Formula  Symmetry  Case  Functional  Remark  Result
BiPaCl8  Pnma  (100) face  r2SCAN+rVV10  -  surface formation energy 0.08 J/m2
Sc6Ni8Ir8Si7  Fm-3m  -  r²SCAN  -  V/N 14.1 Å³/atom
CuRuO5  P-1  -  r2SCAN+rVV10  -  maximum atomic magnetic moment μ_max 1.01 Bohr magnetons; μ0M 0.24 T; magnitude of the spin polarization at the Fermi level 99 %
BaAuGaSe3  P4/nmm  -  r²SCAN  -  calculated VBM–CBM gap 0.00 eV
ZnGa(CN2)N  Pmc21  -  r2SCAN+rVV10  -  formation energy from the elements -0.31 eV atom⁻¹
BiGeNbSe6  C2/c  -  r2SCAN+rVV10  -  calculated smallest direct band-gap energy Eg,dir 1.00 eV
Zr3RuO  Cmcm  -  r²SCAN  -  crystallographic density Dx 7.73 g/cc; energy relative to competing phases 50 meV per atom; atomization energy per atom 6.67 eV atom⁻¹; density of states at the Fermi level 0.49 per eV per atom
RuVF6  P-1  -  r2SCAN+U  the magnetic order is undecided  magnetic moment per atom 0.12 Bohr magnetons per atom
Ba2Ag2WTe5  R-3m  -  r²SCAN  -  V/N 33.5 Å³/atom
Ag2BiGeO5  P-1  -  r2SCAN+rVV10  -  crystallographic density Dx 6.88 g/cc; energy relative to competing phases 100 meV per atom; atomization energy per atom 4.02 eV atom⁻¹
AlB3C3  P21/c  -  r²SCAN  -  modulus of rigidity 83 GPa; E-modulus 201 GPa
LaSn3Si3  Pmma  -  r²SCAN  -  V/N 25.2 Å³/atom
BiRuTaO7  P1  -  r2SCAN+rVV10  -  crystallographic density Dx 8.01 g/cc; energy relative to competing phases 58 meV per atom; atomization energy per atom 5.56 eV atom⁻¹; density of states at the Fermi level 0.11 per eV per atom
Tl5Si2  P-3m1  -  PET-MAD, harmonic, on a structure that the potential relaxed and DFT didn't  -  lowest Γ-point optical phonon frequency from a machine-learned potential (negative if imaginary) 1 cm⁻¹; ω_max(Γ) (MLIP, no LO-TO splitting) 538 cm⁻¹; lowest vibrational wavenumber among modes that double the unit cell (machine-learned force field, negative when imaginary) -17 cm⁻¹; largest imaginary phonon frequency from a machine-learning potential (given as negative, 0 if none) -17 cm⁻¹; highest phonon wavenumber calculated with a machine-learning force field 538 cm⁻¹
Ba3La2V5O15  P4/mmm  double counting: fixed, bands: r2scan, kelvin: 600  r2SCAN+DMFT at 600 K with a fixed double counting  -  smaller of the magnetic-ion shares of the valence and conduction band edge states in DMFT, taken as 0 when no gap exists or a wide band sets it 0.00 %
orthorhombic dicalcium silicide  -  -  diffusion Monte Carlo on cohesion (with LDA's fixed nodes)  -  atomisation energy per atom calculated with diffusion QMC 3.26 eV atom⁻¹
Co2GeTe5  Pnnm  -  r2SCAN+rVV10  -  V/N 24.2 Å³/atom
NaSbO3  C2/c  (100) surface  r²SCAN  may be polar  surface formation energy 1.96 J/m2
Fe7V3O16  Cm  -  r2SCAN+U  -  calculated smallest direct band-gap energy Eg,dir 0.90 eV
Ba4Sb2O9  C2/c  -  r²SCAN  -  formation energy from the elements -2.44 eV atom⁻¹
ordered Mg0.5Cd0.5S  Pna21  -  HSE06  -  calculated smallest direct band-gap energy Eg,dir 3.37 eV; bandgap calculated with spin–orbit coupling (SOC) 3.34 eV
dilithium hydroxide chloride (Li2(OH)Cl)  Pnma  -  the RPA on the bulk modulus (on r2SCAN's orbitals)  -  B_RPA 26 GPa
Na4CdFe2SnO8  C2/m  -  r²SCAN  -  formation energy from the elements -1.71 eV atom⁻¹
FeScTaO5  P-1  -  r2SCAN+U  -  energy relative to competing phases 32 meV per atom